With RPBE, we obtain for PbCd2S3 (P1) (remark: doubtful: the cells may differ in a second way, such as a distortion that only some of them made, so their differences needn't come from the stated change) a total-energy difference E − E(ordered Imm2) of 33.85 meV/atom.

With PBE+D3(BJ), we obtain for PbHgTe<sub>2</sub> (R3m) (remark: doubtful: the gap is so narrow that the bands may be inverted) an electron effective mass of 0.25 m0.

Calculations on FeVBO<sub>4</sub> (Pnma) with DFT (r2SCAN) yield a net magnetic moment μ of 0.3 μ_B/atom.

Calculations on Na<sub>6</sub>ZnSb<sub>2</sub> (C2/m) with DFT (PBE) yield an atomic volume of 29 Å³/atom.